L12 CoNi3 (Pm-3m) | r2SCAN | average volume per atom 10.7 Å³ per atom
antiperovskite Lu3AlC (Pm-3m) | r2SCAN | average volume per atom 21.0 Å³ per atom